| Compound | Space group | System | Theory | Remark | Result |
|---|---|---|---|---|---|
| Al3Mo4Nb2C3 | No. 15 | - | DFT-r2SCAN | - | calculated band-gap energy 0.00 eV |
| SnMnTl2Se4 | No. 121 | 119Sn Mössbauer spectrum | r²SCAN+rVV10 | - | isomer shift at Sn nuclei (CaSnO3 or SnO2 standard) 1.60 mm/s; quadrupolar splitting for Sn 0.22 mm/s; principal component of the electric field gradient at the tin site -2.69 ×10²¹ V/m²; asymmetry parameter of the electric field gradient at Sn 0.01 |
| Sn2PbSrCl8 | No. 2 | - | r²SCAN+rVV10 | - | electron occupation of the 6s subshell per lead atom 2.0; barycentre of the filled part of the Pb 6s band referenced to the valence band edge Ev -6.42 eV; electron occupation of the 6p subshell per lead atom 1.2; electron occupation of the 5s subshell per tin atom 1.9; barycentre of the filled part of the Sn 5s band referenced to the valence band edge Ev -4.20 eV; electron occupation of the 5p subshell per tin atom 1.4 |
| InZnAg2Ca4 | No. 166 | - | DFT-r2SCAN | - | cell volume per atom 25.7 Å3/atom |
| Zr2TiNi4P4 | Pm | - | DFT-r2SCAN | - | elastic constant C46 -1.9 GPa |
| ZrMg6S8 | No. 225 | - | DFT-r2SCAN | - | elastic constant C11 124 GPa; elastic constant C12 40.1 GPa; elastic constant C44 49.0 GPa |
| GaInHf4C2 | No. 187 | - | DFT-r2SCAN | - | G 105 GPa; modulus of elasticity in tension 255 GPa; transverse contraction ratio 0.21; crystallographic density Dx 11.3 g/cm3; K 144 GPa; universal elastic anisotropy index 0.05 |
| Pb2TeBr2 | No. 164 | - | r²SCAN shifted to the HSE06 gap + SOC | - | RI at 589 nm (polarization ⊥ c) 3.95; refractive index at 589 nm for light polarized along c 3.62 |
| V2DyK2RbO8 | No. 164 | - | DFT-r2SCAN | - | shortest V–O bond length 1.65 Å; shortest Dy–O bond length 2.24 Å; shortest K–O bond length 2.59 Å; shortest Rb–O bond length 3.07 Å |
| MnRaP2O7 | No. 2 | - | r²SCAN+U | - | conduction-band effective mass 9° off the bc-plane normal 0.48 m_0; effective electron mass along a direction 16° from [010] 0.50 m_0; electron effective mass at 14° from the normal to the ab plane 0.54 m_0 |
| MoCaSr2N4 | No. 31 | - | DFT-r2SCAN | - | formation energy relative to the convex hull 67 meV atom⁻¹; cohesive energy 4.90 eV per atom; crystallographic density Dx 4.14 g/cm3 |
| C4H9FeN2O2S | No. 12 | - | r²SCAN+rVV10 | - | average Bader volume per N atom 13.1 Å3; average Bader volume per H atom 6.4 Å3; average Bader volume per Fe atom 11.3 Å3; average Bader volume per C atom 8.7 Å3; average Bader volume per O atom 16.4 Å3; average Bader volume per S atom 25.2 Å3 |
| Ru4VNb5 | No. 12 | - | DFT-r2SCAN | metallic, and in good metals electrons carry most of the heat | B/G 2.50; longitudinal elastic wave velocity (vl) 5.99 km s⁻¹; transverse acoustic velocity 3.06 km s⁻¹; average sound velocity 3.43 km s⁻¹; Debye characteristic temperature 407 K; minimum lattice thermal conductivity 1.1 W/(m·K) |
| Bi2TiZr3 | No. 71 | - | DFT-r2SCAN | - | bulk elastic modulus 103 GPa |
| Np2SnCl8 | C2/m | - | r²SCAN+rVV10 | - | μ_Np 3.70 μB |
| CoAg2SrF8 | No. 1 | - | r²SCAN+U shifted to the HSE06 gap | - | calculated excess of the optical onset over the energy gap 0.02 eV; lowest photon energy with direct absorption coefficient α_dir ≥ 10 μm⁻¹ 2.22 eV; α_dir(589 nm) 0.00 per μm; limiting efficiency of a 0.5-micrometre-thick solar cell based on the direct absorption spectrum 18.6 % |